DFT results

Ag2NiGaF8 (Cmmm), (010) surface, 3.7 Å film by DFT-HSE06 (remark: doubtful) => computed E_gap 0.3 eV
HfCoNiGa (F-43m), (110) surface, 6.3 Å film by DFT-PBEsol => computed E_gap 0.0 eV
MgBi2Te4 (R-3m, #166) by HISS => computed E_gap 1.4 eV
Ba2AuP (R-3m, #166), (11-20) surface plane, 18.5 Å thick film by HSEsol+SOC => computed E_gap 0.8 eV
CdZn4S2Te3 (Cm, #8) by optPBE-vdW => computed E_gap 0.9 eV
CsVN2 (I41/amd, #141) by mBJ => computed E_gap 0.8 eV
Si2Ge (P43212, #96) by DFT-HSE06 => computed E_gap 1.7 eV
CaNiCN (P4/nmm) by DFT-PBEsol => computed E_gap 0.0 eV